DFT results

When Ba6PtCuAu2 (space group R3) is calculated with r²SCAN, the worst-axis ρ_0λ is 49.9 ×10⁻¹⁶ Ω m².
When Y2RuPt3Si4 (space group #115) is calculated with r²SCAN, the worst-axis ρ_0λ is 76.8 ×10⁻¹⁶ Ω m².
We ran r²SCAN on Ti2PdN (space group #160) and found that its worst-axis ρ_0λ is 28.6 ×10⁻¹⁶ Ω m² and its spin polarization P of the electric current is -16 %.
When TiBi2 (space group Fddd) is calculated with r²SCAN, the worst-axis ρ_0λ is 38.5 ×10⁻¹⁶ Ω m².
When Y2Sc4In3C3 (space group #15) is calculated with r²SCAN, the worst-axis ρ_0λ is 104 ×10⁻¹⁶ Ω m².
We ran r²SCAN on La3Zn3Al (space group #12) and found that its worst-axis ρ_0λ is 37.6 ×10⁻¹⁶ Ω m².
When Sc4CBr4Cl (space group C2/m) is calculated with r2SCAN+rVV10, the worst-axis ρ_0λ is 239 ×10⁻¹⁶ Ω m².
We ran r²SCAN on BaPb (space group #63) and found that its worst-axis ρ_0λ is 181 ×10⁻¹⁶ Ω m².
We ran r²SCAN on LaNi3PdB (space group P6/mmm) and found that its worst-axis ρ_0λ is 28.9 ×10⁻¹⁶ Ω m².
When CaCo2Ga3 (space group Cmcm) is calculated with r²SCAN, the worst-axis ρ_0λ is 46.3 ×10⁻¹⁶ Ω m².
We ran r²SCAN on Sc3CoAl3Ge2 (space group #189) and found that its worst-axis ρ_0λ is 30.6 ×10⁻¹⁶ Ω m².
We ran r²SCAN on Co4Ni2Ir3 (space group #12) and found that its worst-axis ρ_0λ is 11.1 ×10⁻¹⁶ Ω m² and its spin polarization P of the electric current is 6 %.
When SrY6OsBr12 (space group #148) is calculated with r2SCAN+rVV10, the worst-axis ρ_0λ is 353 ×10⁻¹⁶ Ω m² and the spin polarization P of the electric current is -100 %.
We ran r²SCAN on Sr2Rh4GaAs3 (space group #115) and found that its worst-axis ρ_0λ is 29.8 ×10⁻¹⁶ Ω m².
We ran r²SCAN on Cr4Ga2CN (space group #164) and found that its worst-axis ρ_0λ is 47.0 ×10⁻¹⁶ Ω m².
We ran r²SCAN on Ag2InS3 (space group Cc) and found that its worst-axis ρ_0λ is 43.3 ×10⁻¹⁶ Ω m².